Calculated properties

Crystal	Space group	System	Method	Remark	Result
hydroxylated (-111)-oriented monoclinic HfO2 bearing 2.3 terminal hydroxyls and 2.3 bridging hydroxyls (OH) per nm²	-	etch step *Hf + *OH + HCl(g) + H2O(g) → *Hf-Cl + H2O(g) + H2O(g) (HCl turning OH into H2O, with H2O as the proton's relay), surface unit cell of 1.31 nm²	rev-vdW-DF2//r2SCAN+rVV10	not checked against measurements	total co-adsorption energy of the two molecules in the initial state, negative for binding -1.26 eV; ΔE_rxn (separated reactants → separated products) -0.10 eV; energy of the separated products relative to the separated reactants, at the most favourable site found -0.41 eV; reaction energy before product desorption, relative to the separated reactants -2.44 eV
MgCp2 adsorbed on fluorinated β-Ga2O3(010), with 2.9 terminal F and 8.7 bridging F per nm²	-	coverage 0.73 per nm², intact	r2SCAN+rVV10	partly dissociated, with a bond stretched by over 18%; the surface is metastable, as it has a lower form; a bond of the surface opens	shortest C-Ga bond length between adsorbate and surface 2.04 angstrom; shortest Mg-O bond length between adsorbate and surface 2.10 angstrom; shortest Mg-F bond length between adsorbate and surface 1.96 angstrom; largest Mg-C bond length change upon adsorption 1.724 angstrom; largest adsorption-induced change in C-C bond length 0.060 angstrom; largest C-H bond length change upon adsorption 0.016 angstrom
gaseous Mo(EtCp)	-	name: (ethylcyclopentadienyl)molybdenum	ωB97M-V//ωB97X-D3(BJ)	-	Mo 5s component of the MO hosting the attached electron after geometry relaxation of the anion 73 %; Mo 4d component of the MO hosting the attached electron after geometry relaxation of the anion 13 %; contribution from outside the free atoms' occupied shells to the extra electron's orbital in the optimised anion 9 %; excess-electron orbital RMS radius (optimised anion) 2.4 angstrom
β-Si3N4(0001) with 6.0 NH2 and 6.0 NH per nm²	-	reaction N-H* + ZrCl4 → N-ZrCl3* + HCl (first ligand exchange), 1.50 nm² cell	r2SCAN+rVV10	this method missed its lab check on barriers; a higher saddle may lie on the way	energy of the transition state above the separated reactants -0.45 eV; reverse barrier from an intermediate 0.65 eV
amorphous oxide with a metal composition of In:Ga:Zn = 2:1:3	-	In atom (neighbours O at 2.08, 2.13, 2.13, 2.15 and 2.33 Å; nearest metal Zn at 2.99 Å; 5.32 Å from the defect) at an O vacancy (charge +1; the missing O was bonded to 2 In, 1 Ga and 1 Zn; nearest metals In at 1.9 Å, Zn at 2.2 Å, Ga at 2.3 Å, In at 2.8 Å and Zn at 3.7 Å)	LAK on r2SCAN geometries	a learned potential made the glass; this form is never the stable one in HSE06	spin-up minus spin-down s-electron count in the atomic PAW sphere 0.001 electrons; n_p↑ − n_p↓ within the atomic PAW sphere 0.001 electrons; local d spin magnetization in the PAW sphere 0.000 electrons
amorphous SiO2 surface with an OH density of 4.1 nm⁻²	-	reaction CH3O3S* + H2 → MeSO3H + H* at a full inhibitor layer of methanesulfonic acid (bound by MeSO3H + OH* → CH3SO3* + H2O; 3.4 per nm²), cell footprint 1.45 nm², gas pressure set to 10 Pa	transition-state theory on optB88-vdW//r2SCAN+rVV10	r2SCAN+rVV10 missed its lab check on layers' densities and losses; one patch of a glass that a learned potential made; the slab has a lower form	Arrhenius activation energy of the reaction from the adsorbed state at 250 °C 1.84 eV; base-10 logarithm of the unimolecular rate constant from the adsorbed state in s⁻¹ at 250 °C -7.8; log10(k_−1/s⁻¹) for the reverse step at 250 °C 1.4; Arrhenius-form activation energy for release of the gaseous product from the surface at 250 °C 0.71 eV; log10 of the desorption rate constant of the gaseous product in s⁻¹ at 250 °C 10.0; log10 of the fraction of impinging molecules that react at 250 °C -20.0
reaction Ta((CH3)3CN)(N(CH3)2)N* → Ta((CH3)3CN)(N(CH3)2)* + N* on N-terminated ε-TaN(10-11)	-	-	r2SCAN+rVV10//rev-vdW-DF2	this method puts whole depositions too far uphill	reaction energy at infinite separation of the adsorbed species 0.70 eV
zinc-blende GaAs	F-43m	Sb on Ga's site, charge +1, 1 unpaired electron	r²SCAN	-	diagonal element of the isotropic on-site force-constant matrix of Sb 9.5 eV/Å²
cubic platinum (Pt)	No. 225	isolated [111] wire in vacuum, 0.93 nm in diameter,, 31 atoms/cell, 300 K, I ∥ wire axis	PBEsol + non-self-consistent spin-orbit coupling	not checked against measurements	ballistic conductance at -0.2 eV relative to the Fermi level 4.38 G₀; ballistic conductance at -0.1 eV relative to the Fermi level 5.18 G₀; ballistic conductance at +0.1 eV relative to the Fermi level 6.38 G₀; ballistic conductance at +0.2 eV relative to the Fermi level 5.07 G₀
w-Zn0.750Ca0.250O with a 180° domain wall on (11-20)	-	(11-20) armchair IDB, one 240-site random-alloy cell	LDA on r2SCAN+rVV10 geometries	not checked against measurements	E_DW 164 mJ/m²; average domain wall migration barrier per unit area for a one-step advance of a flat wall 90 mJ/m²
SiH4 on the bare copper (110) surface	-	coverage 0.93 per nm², reacted: split into SiH3 (on Cu) and H (on Cu), 1 Si-H bond opened	r2SCAN+rVV10	this method missed its lab check; other products may be lower	energy of reactive adsorption from the gas phase, negative for exothermic adsorption -1.65 eV
gaseous Hf(SH)4	-	name: tetrakis(sulfanyl)hafnium	binary-encounter-Bethe (BEB) theory on Hartree-Fock orbitals with an ωB97M-V threshold	not checked against measurements; Hartree-Fock's electronic state may differ from DFT's	total electron impact ionisation cross-section at 70 eV 19.3 Å²; total electron impact ionisation cross-section at 100 eV 18.1 Å²; total electron impact ionisation cross-section at 200 eV 13.6 Å²; total electron impact ionisation cross-section at 500 eV 7.68 Å²; total electron impact ionisation cross-section at 1000 eV 4.58 Å²
gaseous CrCl2	-	name: chromium dichloride	binary-encounter-Bethe (BEB) theory on Hartree-Fock orbitals with an ωB97M-V threshold	not checked against measurements; Hartree-Fock's electronic state may differ from DFT's	electron collisional ionisation rate coefficient in a Maxwellian plasma with kT_e = 2 eV 1.8e-16 m³/s; electron collisional ionisation rate coefficient in a Maxwellian plasma with kT_e = 3 eV 1.8e-15 m³/s; electron collisional ionisation rate coefficient in a Maxwellian plasma with kT_e = 5 eV 1.3e-14 m³/s; electron collisional ionisation rate coefficient in a Maxwellian plasma with kT_e = 10 eV 6.8e-14 m³/s
amorphous InGaZnO4 (cooled at 270 K/ps)	-	Zn atom (with a share of the trapped electrons; neighbours O at 2.02, 2.04 and 2.19 Å; nearest metal Ga at 2.64 Å; 1.73 Å from the defect) at an O vacancy (charge 0; the missing O was bonded to 1 In, 2 Ga and 1 Zn; nearest metals Ga at 1.5 Å, Zn at 1.7 Å, Ga at 2.4 Å, In at 2.5 Å and In at 3.5 Å)	LAK ΔSCF on r2SCAN geometries	not checked against measurements; a learned potential made the glass	ΔE_B(Zn 2p) with respect to the pristine-film Zn average 0.04 eV
amorphous oxide with a metal composition of In:Ga:Zn = 2:2:1	-	O atom (bonded to 3 In and 1 Ga at 1.84 to 2.27 Å), melt-quench model no. 8, without defects	HSE06 on r2SCAN geometries	such values missed their lab check; a learned potential made the glass	nuclear quadrupole coupling constant C_Q of ¹⁷O -2.71 MHz
SiN* dissociation to N* + Si* over Si-terminated CoSi2(111)	-	-	rev-vdW-DF2	the surface itself rearranges	N-Si separation at the saddle point for the dissociating bond 2.55 angstrom; rigid-slab imaginary frequency at the first-order saddle point, given as a positive number 46 cm-1; total net Bader charge of the adsorbed species in the TS geometry -1.57 e; ZPE difference between transition state and initial state -0.03 eV